Calculated properties

PET-MAD-S 1.6 (machine-learned potential) run on 1T-silicon ditelluride [P3̄m1, trigonal], Pd_Si, site fraction 1/9 (remark: doubtful: it includes the strain energy of another functional's geometry) finished: substitution energy E_sub = -1.13 eV
GGA-PBEsol run on CsKNa2Te2 [P-3m1], (10-10) surface, 13.9 Å film finished: CBM depth below vacuum = 2.74 eV
PBEsol+D3(BJ) run on Cs₂CaCl₂I₂ [I4/mmm, tetragonal] finished: V/N = 37.0 A^3/atom
r²SCAN run on Ba₂SnBi₂ [Immm, orthorhombic] finished: unit-cell edge length a = 4.890 Å, lattice constant b = 7.568 Å, lattice parameter c = 10.39 Å, density = 7.007 g cm⁻³, mean nearest-neighbour (NN) spacing = 3.390 Å, separation of the closest pair of atoms = 3.172 Å
HSE run on YMnC₂ [P6₃/mmc, hexagonal] (remark: doubtful: it includes the strain energy of another functional's geometry) finished: formation energy per atom = -0.15 eV atom⁻¹
HSE run on MgCdSSe(110) surface [P4/mmm, tetragonal], 16.3-Å-thick slab finished: ionization energy = 5.36 eV
GGA-PBEsol run on InBi [P4/nmm], Zr substituting for In, 1 in 16 finished: unit-cell edge length a = 4.962 Å, lattice parameter c = 4.659 Å, doped-site bond distance d_avg, averaged over the 12 nearest neighbours = 3.354 Å, ΔV_atom/V_atom = -2.092 %
HISS+SOC run on PbO2 [Pnma], Si substituting for O (4-fold site), 1 in 16 (remark: doubtful: the average over energy may be far from the value at the Fermi level itself, and can even change the other way) finished: D(E) averaged from about 0.4 eV below to about 0.4 eV above EF = 0.009 states/eV per atom
r²SCAN run on TaMn₂S₆, two-dimensional structure finished: D(E) averaged from about 0.4 eV below to about 0.4 eV above EF = 0.287 states/eV per atom, spin polarization near the Fermi level = -59.39 %, largest local spin magnetic moment μ_spin = 2.782 Bohr magnetons
r²SCAN run on L12 Ni₃Ge [Pm3̄m, cubic], Cu_Ge, site fraction 1/8 finished: substitution energy E_sub = 1.43 eV
HISS run on Y₂Ir₃Ga [P6₃/mmc, hexagonal], Zn_Ga, site fraction 1/6 finished: D(E) averaged from about 0.4 eV below to about 0.4 eV above EF = 0.432 states/eV per atom
GGA-PBEsol run on KPuCO₅ [P6₃/mmc, hexagonal], neutral V_O (1-fold site), supercell size: 48 atoms (remark: doubtful) finished: largest local spin magnetic moment μ_spin = 3.450 Bohr magnetons